First-principles data

[HSE06 ΔSCF on r²SCAN+rVV10 geometries] clean (001) face of HfO2 in the monoclinic phase, surface O atom (bonded to 2 Hf, and to Si of the adsorbate; 0.3 Å above the adsorbate-free surface's top heavy atom) beside reacted Si2Cl6 (split into Cl4Si2 (on O) and 2 × Cl (on Hf)), adsorption density 0.95 nm⁻² (remark: its lab check passed, but had no case like this; the surface is metastable, as it has a lower form; other products may be lower): BE(O 1s) relative to E_vac of the surface prior to adsorption (single-line experimental calibration) = 536.67 eV, binding energy offset of the oxygen 1s photoemission peak from the substrate's own peak = 0.62 eV
[r²SCAN+rVV10] SiMe3(NMe2) adsorbed on α-cristobalite SiO2(101) with 4.9 OCH3 per nm², molecular adsorption, coverage 0.61 nm⁻² (remark: at best metastable, as a reacted form is lower in r2SCAN+rVV10): minimum nonbonded C(ads)···H(surf) distance = 2.56 angstrom, largest adsorption-induced change in C-H bond length = 0.013 angstrom
[DFT (r2SCAN)] amorphous gallium zinc oxide with an atomic Ga:Zn ratio of 1:1, O atom (neighbours Ga at 1.84 Å (which has 4 O), Ga at 1.90 Å (4 O), Ga at 1.91 Å (4 O); 2.87 Å from the defect) at an O vacancy holding one H (charge +1; as H on metal; the missing O was bonded to 1 Ga and 2 Zn; nearest metals Zn at 1.6 Å, Zn at 1.9 Å, Ga at 2.8 Å, Ga at 3.2 Å and Ga at 3.4 Å) (remark: not checked against measurements; a learned potential made the glass; includes a lasting rearrangement of the glass; without the cell's charged background, about 0.2 eV higher per unit of positive charge; with the core hole its sign may differ): initial-state O 1s core-level binding energy shift relative to the O average in the defect-free film = 0.41 eV, initial-state ΔBE(O 1s) vs. the same atom without the defect = 0.20 eV